{"compound": "PdMg2Ca", "space_group": "Cmcm, orthorhombic", "method": "GGA-PBEsol", "resistivity ρ at 300 K [uOhm cm]": 9.9}